Simulation summary

Formula; System; Method; Remark; Result
SiF4 on Si-terminated TaSi2(10-12) with 3.9 Cl atoms per nm² preadsorbed; 1.53 nm² of surface per periodic cell; rev-vdW-DF2; this method missed its lab check on clean surfaces; "adsorbate binding energy (negative = attractive) -0.27 eV; shift in adsorption energy vs. the clean surface (positive if weaker) -0.04 eV"
Mo((CH3)3CN)2(N(CH3)2)2 adsorbed on Mo(321) precovered with 5.4 CO per nm²; 1.67 nm² of surface per periodic cell; rev-vdW-DF2; this method missed its lab check on clean surfaces; adsorbate binding energy (negative = attractive) -3.29 eV